DFT results

We ran HSE06 hybrid DFT on a substitutional arsenic impurity at the aluminum site (As(Al)) in full-Heusler Co₂FeAl (1 in every 8 substituted) and found that its N(E) within ~0.4 eV of E_F is 0.206 states/eV per atom, its degree of spin polarisation around E_F is 30.33 %, its net μ_spin per cell is 42 Bohr magnetons and its highest spin moment of any atom is 3.193 Bohr magnetons. We ran HSE12s on Co₂Pd₂Ni(112̄0) in R3m (7.8 Å slab) and found that its calculated energy gap is 0.00 eV. When In₂GaTe₂Se(100) in Imm2 (4.2 Å slab) is calculated with GGA-PBEsol, the calculated energy gap is 0.00 eV. We ran GGA-PBEsol on perovskite GdMnO₃(100) (11.1 Å slab) (remark: not the ground state) and found that its highest spin moment of any atom is 6.890 Bohr magnetons.